Simulation summary

r2SCAN+rVV10 gives the reaction O-[C5H13O2Si]* + Hf(OtBu)4 → O-Hf(OtBu)3* + [C5H13O2Si]OtBu (Hf(OtBu)4 = tetrakis(tert-butoxo)hafnium) at a full inhibitor layer of trimethoxy(propyl)silane (bound by Si(nPr)(OMe)3 + H* → SiC5H13O2* + CH4O; 2.8 per nm²), less one molecule per cell, on amorphous SiO2 film surface with an areal OH density of 4.1/nm² (surface cell area 1.45 nm²) (remark: an unconfirmed saddle; one patch of a glass that a learned potential made; the slab has a lower form) a d_short(Si-O) of the reacting pairs at the TS of 1.68 angstrom, a longer of the two reacting Si-O distances at the TS of 2.39 angstrom, a d_short(Hf-O) of the reacting pairs at the TS of 2.35 angstrom and a longer of the two reacting Hf-O distances at the TS of 2.50 angstrom.